Pca2_1 HfO2 (100) slab in vacuum (6 cation layers), polar axis c, at -1.5% biaxial strain, bare
functional: r²SCAN on r²SCAN+rVV10 geometries
remark: not checked against measurements
γ_surf (mean of both faces, relative to the equally strained crystal): 1.72 J m⁻²
ΔE vs. unstrained bulk m-phase (P21/c): 528.6 meV per cation
total energy of the uncleaved crystal at matching strain relative to that of undeformed monoclinic bulk (space group P21/c): 90.2 meV per cation
magnitude of the vacuum-level step across the film: 0.00 eV

Pca2_1 ZrO2 (010) slab in vacuum (8 cation layers), polar axis c, with 2 H2O taken up on each face per 27 Å² cell
functional: PBEsol on r²SCAN+rVV10 geometries
remark: the same calculation in r2SCAN+rVV10 missed its lab check
γ_surf (mean of both faces, relative to the crystal and free H2O at 0 K): -0.17 J m⁻²
binding energy per adsorbed H2O relative to the pristine film (negative for favorable binding): -1.575 eV